DFT results

AlSnAsO6 [P312] / DFT-r2SCAN / magnetization M: 0.0 μB/atom